First-principles data

Co4Fe8V3O18(PO4)3 [C2] | r2SCAN+U | shear modulus G 58 GPa | Young's modulus E 153 GPa